Simulation summary

Crystal	Case	Method	Result
vacancy-compensated Y-doped ZrO2 in the antipolar Pbca structure, 12.5% Y on cation sites, 3.12% V_O on O sites	Zr28Y4O62 SQS supercell, one configuration, matched to the polar phase's (001) plane at 0% biaxial strain, own lowest-energy orientation	r²SCAN+rVV10	mean atomic charge of Y from Bader analysis 2.25 e; mean atomic charge of Zr from Bader analysis 2.68 e; mean atomic charge of O from Bader analysis -1.36 e
Y-V co-doped m-ZrO2 (P21/c), 6.25 cat% Y and 6.25 cat% V	zero external stress, random alloy modelled by one Zr28Y2V2O64 SQS	r²SCAN+rVV10	mean atomic charge of Y from Bader analysis 2.24 e; mean atomic charge of Zr from Bader analysis 2.68 e; mean atomic charge of V from Bader analysis 2.36 e; mean atomic charge of O from Bader analysis -1.32 e
Y,P-codoped polar orthorhombic Hf0.5Zr0.5O2 (Pca2₁) with 6.25% Y and 6.25% P on the cation sites	zero external stress, random alloy modelled by one Hf14Zr14Y2P2O64 SQS	r²SCAN+rVV10	mean atomic charge of Y from Bader analysis 2.25 e; mean atomic charge of Hf from Bader analysis 2.73 e; mean atomic charge of Zr from Bader analysis 2.69 e; mean atomic charge of P from Bader analysis 3.84 e; mean atomic charge of O from Bader analysis -1.37 e